DFT results

| crystal | space group | theory | ΔE_f [eV per atom] |
|---|---|---|---|
| CH3EuO7S | P4_3, tetragonal | r2SCAN+rVV10 | -1.7 |
| AgIn2Te4 | I-4 | r2SCAN+rVV10 | -0.3 |
| Rb2Ag2HgCl6 | R-3m | r2SCAN+rVV10 | -1.2 |
| Au2Sn2Sb (gold tin antimonide) | Cc, monoclinic | r2SCAN+rVV10 | 0.0 |